TASK on r²SCAN geometries predicts that ZnSe:Al (F-43m, N_Al = 6.9×10²⁰ cm⁻³, 3.12% of Zn sites) (non-SOC calculation, ordered array of neutral impurities, host at its undoped r2SCAN lattice constants) (remark: not checked against measurements) has a number of delocalised electrons contributed per dopant of 1.